DFT results

compound & symmetry & method & V/N [Å³ per atom] \\
\hline
NaSbSe$_2$ & R$\bar{3}$m & r2SCAN+rVV10 & 25 \\